{"formula": "cubic indium oxide", "case": "Rh(In) center, charge +1, spin 1/2, on the In site with 6 O at a mean 2.18 Å, about Ci symmetry, nucleus: In with 6 O at 2.11 to 2.29 Å, 3.34 Å from the atom with the most spin, mean of 2 alike", "xc": "DD-PBE0 on HSE06 geometries", "remark": "the isotropic part lacks core polarization", "isotropic ¹¹⁵In hyperfine coupling a [MHz]": 77.3, "axial ¹¹⁵In hyperfine coupling b (A∥ = a + 2b) [MHz]": 6.62}